## hydroxylated monoclinic HfO2 (-111) facet with 2.3 terminal OH and 2.3 μ-OH groups per nm², C atom (bonded to 3 H and N; one of 2 alike) of intact adsorbed SiMe3(NMe2), surface concentration Γ = 0.76 nm⁻²
r2SCAN on r2SCAN+rVV10 geometries results
Bader charge of C (ground state): 0.22 e
Bader charge of C (with the core hole, counting its charge): -0.82 e
adsorbate's gain of Bader electrons with the core hole (which overstates the charge transfer): 0.13

## Ru(0001), with a full layer of H in fcc hollows, C atom (in C6H12; bonded to 2 H and 2 C; one of 2 alike) of reacted 3-hexyne (turned into C6H11 (with H from the slab, on H and Ru)), coverage 0.99 per nm²
r2SCAN on r2SCAN+rVV10 geometries results
remark: other products may be lower
Bader charge of C (ground state): 0.02 e
Bader charge of C (with the core hole, counting its charge): -1.05 e
adsorbate's gain of Bader electrons with the core hole (which overstates the charge transfer): 0.56
range of the initial-state C 1s shifts over the like atoms (highest less lowest): 0.13 eV

## silicon (Si) in Fd-3m, (111) cleavage through a layer of substitutional C on Si sites, Γ_C = 1.95 nm⁻² (1 per 4 primitive 2D cells), cell charge q = 0, cut between atomic planes spaced by 2.36 Å, post-cleavage state with C on the geometry-optimized surface
r2SCAN results
Bader charge of C: -2.25 e
shortest C-Si distance: 1.882 Å
height of C above the outermost host atom: -0.56 Å

## bare RuAl (110) substrate, C atom (in C5H16NSi2; bonded to 3 H and Si; one of 5 alike) of reacted SiMe3(NHSiMe3) (split into C5H16NSi2 (on Ru) and CH3 (on Ru)), surface concentration Γ = 1.00 nm⁻²
r2SCAN on r2SCAN+rVV10 geometries results
remark: other products may be lower
Bader charge of C (ground state): -0.79 e
Bader charge of C (with the core hole, counting its charge): -1.44 e
adsorbate's gain of Bader electrons with the core hole (which overstates the charge transfer): 0.48
range of the initial-state C 1s shifts over the like atoms (highest less lowest): 0.54 eV

## bare Mo(110), C atom (bonded to H, N and C, and to Mo of the surface; one of 2 alike) of intact adsorbed 1,3-dimethylimidazol-2-ylidene, coverage 0.89 per nm²
r2SCAN on r2SCAN+rVV10 geometries results
Bader charge of C (ground state): 0.06 e
Bader charge of C (with the core hole, counting its charge): -0.88 e
adsorbate's gain of Bader electrons with the core hole (which overstates the charge transfer): 0.83

## α-cristobalite SiO2(101) surface with 4.9 single silanol groups per nm², C atom (in C7H11Ru; bonded to H, 2 C and Ru) of the adsorbed product of the step O-H* + Ru(EtCp)(dmpd) → O-Ru(dmpd)* + EtCpH (dmpd = 2,4-dimethylpentadienyl), surface concentration Γ = 0.61 nm⁻²
r2SCAN on r2SCAN+rVV10 geometries results
remark: the product may have lower forms
Bader charge of C (ground state): -0.12 e
Bader charge of C (with the core hole, counting its charge): -1.20 e
adsorbate's gain of Bader electrons with the core hole (which overstates the charge transfer): 0.18

## bare α-Al2O3(0001), C atom (in C9H24HfN3; bonded to 3 H and C; 2.9 Å above the adsorbate-free surface's top heavy atom) of the adsorbed product of the step Hf(NEtMe)4 → Hf(NEtMe)3* + NEtMe*, coverage 0.73 per nm²
r2SCAN on r2SCAN+rVV10 geometries results
remark: the product may have lower forms
Bader charge of C (ground state): 0.04 e
Bader charge of C (with the core hole, counting its charge): -1.09 e
adsorbate's gain of Bader electrons with the core hole (which overstates the charge transfer): 0.11

## OH-terminated amorphous InGaZnO4 (6.9 OH nm⁻²), C atom (in C6H18HfN3; bonded to 3 H and N; C-N 1.45 Å; one of 5 alike) of the adsorbed product of the step O-H* + Hf(NMe2)4 → O-Hf(NMe2)3* + HNMe2, surface concentration Γ = 0.86 nm⁻²
r2SCAN on r2SCAN+rVV10 geometries results
remark: one small patch, and a learned potential made the glass; the surface is metastable, as it has a lower form; the product may have lower forms
Bader charge of C (ground state): 0.39 e
Bader charge of C (with the core hole, counting its charge): -0.76 e
adsorbate's gain of Bader electrons with the core hole (which overstates the charge transfer): 0.11
range of the initial-state C 1s shifts over the like atoms (highest less lowest): 0.37 eV